Computed values

Formula, Case, Functional, Remark, Initial-state In 1s binding-energy shift (relative to its element's mean in the defect-free film) [eV], Initial-state In 1s binding-energy shift (relative to the same atom without the defect) [eV]
low-density non-crystalline InGaZnO4 (mass density 5.24 g/cm³), "In atom (bonded to 4 O; to 5 O without the defect; 2.39 Å from the defect) at an O vacancy (charge +2; the missing O was bonded to 3 In and 1 Zn; nearest metals In at 2.4 Å, In at 2.6 Å, Zn at 2.8 Å, In at 3.2 Å and Zn at 3.3 Å)", DFT (r2SCAN), "not checked against measurements; a learned potential made the glass; includes a lasting rearrangement of the glass; without the cell's charged background, about 0.2 eV higher per unit of positive charge; with the core hole its sign may differ", 0.24, 0.23
amorphous In-Ga-Zn oxide (In:Ga:Zn = 3:1:1), "In atom (bonded to 5 O; to 6 O without the defect; 2.47 Å from the defect) at an O vacancy (charge +2; the missing O was bonded to 3 In and 1 Ga; nearest metals Ga at 2.1 Å, In at 2.5 Å, In at 2.5 Å, In at 2.7 Å and In at 3.3 Å)", DFT (r2SCAN), "not checked against measurements; a learned potential made the glass; without the cell's charged background, about 0.2 eV higher per unit of positive charge; with the core hole its sign may differ", 0.02, 0.29
a-InGaZnO (In:Ga:Zn = 4:1:1), "In atom (bonded to 6 O; 3.57 Å from the defect) at interstitial H (charge +1; as a hydroxyl; nearest metals In at 2.6 Å, Zn at 2.6 Å, In at 2.7 Å, In at 2.8 Å and Ga at 3.2 Å)", DFT (r2SCAN), "not checked against measurements; a learned potential made the glass; without the cell's charged background, about 0.2 eV higher per unit of positive charge; with the core hole its sign may differ", -0.41, 0.01
a-InGaZnO (In:Ga:Zn = 5:1:3), "In atom (bonded to 5 O; to 6 O without the defect; 3.77 Å from the defect) at interstitial H (charge -1; as a hydroxyl; nearest metals Ga at 2.4 Å, Ga at 2.6 Å, Zn at 2.6 Å, In at 2.7 Å and In at 2.8 Å)", DFT (r2SCAN), "not checked against measurements; a learned potential made the glass; it may ionize in a larger cell; metals trap two of the electrons, and in HSE06 such forms are almost never as stable as charge +1; includes a lasting rearrangement of the glass; without the cell's charged background, about 0.2 eV higher per unit of positive charge; with the core hole its sign may differ", -0.19, -0.62
a-InGaZnO (In:Ga:Zn = 4:2:3), "In atom (bonded to 6 O; 3.08 Å from the defect) at interstitial H (charge +1; as a hydroxyl; nearest metals Zn at 2.4 Å, In at 2.5 Å, Zn at 2.6 Å, In at 2.7 Å and Ga at 3.0 Å)", DFT (r2SCAN), "not checked against measurements; a learned potential made the glass; without the cell's charged background, about 0.2 eV higher per unit of positive charge; with the core hole its sign may differ", -0.32, 0.19
a-InGaZnO (In:Ga:Zn = 2:1:1), "In atom (bonded to 5 O; to 4 O without the defect; 3.86 Å from the defect) at interstitial H (charge -1; as H on metal; nearest metals In at 1.8 Å, In at 2.3 Å, Zn at 2.4 Å, Zn at 3.0 Å and Zn at 3.1 Å)", DFT (r2SCAN), "not checked against measurements; a learned potential made the glass; usually not the lowest form at this charge; without the cell's charged background, about 0.2 eV higher per unit of positive charge; with the core hole its sign may differ", 0.22, -0.51
a-InGaZnO (In:Ga:Zn = 3:1:2), "In atom (bonded to 5 O; to 6 O without the defect; 2.27 Å from the defect) at an O vacancy (charge +2; the missing O was bonded to 2 In and 2 Zn; nearest metals Zn at 1.9 Å, In at 2.2 Å, In at 2.3 Å, Zn at 2.5 Å and In at 3.6 Å)", DFT (r2SCAN), "not checked against measurements; a learned potential made the glass; without the cell's charged background, about 0.2 eV higher per unit of positive charge; with the core hole its sign may differ", 0.01, 0.52